Computed values

amorphous ternary oxide containing gallium and zinc in a mole ratio of 5 to 1, O atom (bonded to 3 Ga; 3.38 Å from the defect) at interstitial H (charge -1; as a hydroxyl; nearest metals Ga at 2.4 Å, Ga at 2.5 Å, Ga at 2.6 Å, Ga at 2.6 Å and Ga at 2.9 Å); r2SCAN meta-GGA (remark: such values missed their lab check; a learned potential made the glass; metals trap two of the electrons; includes a lasting rearrangement of the glass); C_Q (e²qQ/h) of ¹⁷O 5.26 MHz; asymmetry η<sub>Q</sub> of the quadrupole coupling tensor 0.41
uncovered (110) face of molybdenum, band of the bend of SiH bonded to four Mo (the lower in wavenumber of 2 such; one mode per cell) at the reacting site before the step SiH2* → SiH* + H* (earlier: SiH4 dissociates at its bond to H, then the fragment gives H to the face), slab model with a cell area of 1.1 nm²; rev-vdW-DF2 (remark: such values missed their lab check in r2SCAN+rVV10); ν̃_harm 436 cm-1
rutile germanium oxide, Co-for-Ge substitution (Co<sub>Ge</sub>), charge -2, spin 3/2, about D2h symmetry, nucleus: Co with 6 O at 2.01 Å, part of the defect and with the most spin; HSE06 hybrid DFT; Voronoi spin population of the atom 2.718 electrons; N<sub>s</sub>↑ − N<sub>s</sub>↓ in the atom's PAW sphere 0.005 electrons; integrated p spin density inside the atomic PAW sphere 0.010 electrons; integrated d spin density inside the atomic PAW sphere 2.697 electrons
Ag atom inserted into amorphous TiO<sub>2</sub>, Fermi level at the middle of the band gap; DD-PBE0 on r²SCAN geometries (remark: not checked against measurements; a learned potential made the glass); q of the most stable charge state 1 e
activated complex through which Mo(CH<sub>3</sub>)<sub>3</sub>Cl<sub>2</sub> and Al(CH<sub>3</sub>)<sub>3</sub> exchange ligands in the gas phase to form Mo(CH<sub>3</sub>)<sub>4</sub>Cl and Al(CH<sub>3</sub>)<sub>2</sub>Cl, along the doublet reaction coordinate; ωB97X-D3(BJ); magnitude of the imaginary wavenumber 79 cm-1; overall charge on the first reactant's atoms by Hirshfeld (stockholder) partitioning 0.24 e; net spin population on the first reactant fragment 0.99
hydroxylated rutile SnO<sub>2</sub>(110) with 4.7 on-top OH and 4.7 bridging OH per square nanometre, reaction OH* + NH3 → NH2* + H2O (surface group's replacement), 1.29 nm² simulation cell; transition-state theory on HSE06-D3(BJ)//r²SCAN+rVV10 (remark: not checked against measurements; sensitive to the slab's thickness); log10 r (r in s⁻¹ per free site), from the gas phase at 1 Torr and 100 °C -22.0; log10 r (r in s⁻¹ per free site), from the gas phase at 1 Torr and 200 °C -17.0; log10 r (r in s⁻¹ per free site), from the gas phase at 1 Torr and 300 °C -13.6; log10 r (r in s⁻¹ per free site), from the gas phase at 1 Torr and 400 °C -11.3; lg(k/s⁻¹), adsorbed state → TS, at 100 °C -18.4; lg(k/s⁻¹), adsorbed state → TS, at 200 °C -12.0
the reaction Al(CH3)3* → Al(CH3)2* + CH3* on Al-terminated Al3Ta(110) precovered with 17.9 Ta per nm², 1.4 nm² cell; optB88-vdW//rev-vdW-DF2 (remark: this method puts whole depositions too far uphill; an adsorbed state may be short-lived; it may split as it lands); energy change of the surface reaction, each species adsorbed on its own -0.77 eV
the transition state in the aqueous oxidation of the Si-Si bond of SiH(SiH3)(OH)-SiH3 (a cluster model of silicon) by ClO⁻, 3 further explicit waters, etchant at 1 mol/L, one-step oxidation; at this point: 2 Si-O bonds form, Si-Si breaks and O-Cl breaks; B3LYP-D4/C-PCM; r(Si–Si_leaving) 2.356 angstrom; magnitude of the imaginary wavenumber 106 cm-1; incipient Si–O bond length 2.303 angstrom; angle between the incoming and leaving groups at the reaction center 81 °